Calculated properties

r2SCAN+rVV10 predicts that Zr(NMe2)4 adsorbed on amorphous SiO2 with 4.1 Si-CH3 per nm² (coverage 0.69 per nm², intact) (remark: one small patch, and a learned potential made the glass) has a shortest nonbonded distance from Zr of the adsorbed species to H of the substrate surface of 3.25 Å and a largest change in Zr-N bond length on adsorption of -0.017 Å.